Simulation summary

1. TaCsSBr4 (C2, No. 5), (100) slab, 11.3 Å thick layer: hybrid DFT (HSE06) (remark: doubtful: it includes the strain energy of another functional's geometry) surface energy 0.00 J/m²